Formula, Space group, Functional, Enthalpy of formation [eV atom⁻¹]
rubidium cerium yttrium sulfide Rb2CeYS4, P2/m, r2SCAN+rVV10, -2.15
calcium bismuth oxide CaBi2O4, R3m, r2SCAN meta-GGA, -1.73